We ran PBEsol on NbW6 (space group Fmmm) (-1% [100] uniaxial strain) and found that its volume is 16 Å³ per atom.

We ran PBEsol on WMoAl10 (space group P312) (-1% (0001) biaxial strain) and found that its density of states within about 0.4 eV of the Fermi level is 0.189 states/eV per atom, its energy relative to the unstrained cell is 2.923 meV/atom and its mean in-plane stress, positive in tension is -3.061 GPa.

We ran PBEsol on rock-salt TaC (space group Fm-3m) and found that its density of states within about 0.2 eV of the Fermi level is 0.308 states/eV per atom and its mean Fermi velocity is 9.814 10⁵ m/s.

We ran PET-OMat-S (machine-learned potential) on RuCoNi2Al4 (space group R-3m) (+0.8% (0001) biaxial strain) and found that its energy relative to the unstrained cell is 1.753 meV/atom and its mean in-plane stress, positive in tension is 2.813 GPa.